{"formula": "asymmetric 26.5° grain boundary (7 -12 4)/(-13 -6 2) (Σ19) in fluorite CoSi2", "xc": "DFT (r2SCAN)", "excess volume per area [Å]": 0.16, "shortest Si-Si distance [Å]": 2.30, "shortest Si-Co distance [Å]": 2.16, "shortest Co-Co distance [Å]": 2.48}
{"formula": "complex stacking fault on (1 1 1) with displacement vector 1/6[1 1 -2] in L12 Al3Sc", "xc": "DFT (r2SCAN)", "excess volume per area [Å]": 0.21, "shortest Al-Al distance [Å]": 2.81, "shortest Al-Sc distance [Å]": 2.83, "shortest Sc-Sc distance [Å]": 3.15}
{"formula": "asymmetric 27.8° grain boundary (2 -8 7)/(-10 4 1) (Σ13) in fcc Al", "xc": "DFT (r2SCAN)", "excess volume per area [Å]": 0.21, "shortest Al-Al distance [Å]": 2.55}
{"formula": "asymmetric 21.8° grain boundary (1 -5 3)/(1 -17 5) (Σ21) in fcc Ir", "xc": "DFT (r2SCAN)", "excess volume per area [Å]": 0.31, "shortest Ir-Ir distance [Å]": 2.41}
{"formula": "asymmetric 48.2° grain boundary (5 -7 1)/(-1 -1 1) (Σ15) in CsCl-type IrAl", "xc": "DFT (r2SCAN)", "excess volume per area [Å]": 0.49, "shortest Al-Al distance [Å]": 2.65, "shortest Al-Ir distance [Å]": 2.36, "shortest Ir-Ir distance [Å]": 2.57}
{"formula": "asymmetric 40.5° grain boundary (5 -14 3)/(-5 -13 6) (Σ23) in bcc Ta", "xc": "DFT (r2SCAN)", "excess volume per area [Å]": 0.24, "shortest Ta-Ta distance [Å]": 2.60}
{"formula": "asymmetric 43.1° grain boundary (3 -15 5)/(13 -9 3) (Σ37) in fluorite NiSi2", "xc": "DFT (r2SCAN)", "excess volume per area [Å]": 0.30, "shortest Si-Si distance [Å]": 2.33, "shortest Si-Ni distance [Å]": 2.21, "shortest Ni-Ni distance [Å]": 2.43}
{"formula": "the asymmetric 35.4° grain boundary (1 -4 1)/(-11 -4 5) (Σ27) in L12 Al3Li", "xc": "DFT (r2SCAN)", "excess volume per area [Å]": 0.41, "shortest Li-Li distance [Å]": 2.61, "shortest Li-Al distance [Å]": 2.51, "shortest Al-Al distance [Å]": 2.54}
{"formula": "a fault with a vector of about [0 -0.5 0.33], which began as the Mo-rich antiphase boundary on (0 0 1) with displacement vector 1/3[0 0 1] in C11b MoSi2", "xc": "DFT (r2SCAN)", "remark": "it slid to another displacement vector as it relaxed", "excess volume per area (against the perfect crystal with as many atoms) [Å]": 0.36, "shortest Si-Si distance [Å]": 2.48, "shortest Si-Mo distance [Å]": 2.43, "shortest Mo-Mo distance [Å]": 3.20}
{"formula": "70° (-1 -4 5 14)/(3 -2 -1 0) asymmetric GB in hcp Zn", "xc": "DFT (r2SCAN)", "remark": "a lower structure may exist; may depend on the cell's size", "excess volume per area [Å]": 0.19, "shortest Zn-Zn distance [Å]": 2.43}
{"formula": "the asymmetric 19° grain boundary (5 2 -7 -16)/(1 5 -6 -17) in hcp Ru", "xc": "DFT (r2SCAN)", "excess volume per area [Å]": 0.29, "shortest Ru-Ru distance [Å]": 2.37}
{"formula": "asymmetric 46.8° grain boundary (1 -12 8)/(14 -3 2) (Σ19) in bcc Mo", "xc": "DFT (r2SCAN)", "excess volume per area [Å]": 0.26, "shortest Mo-Mo distance [Å]": 2.41}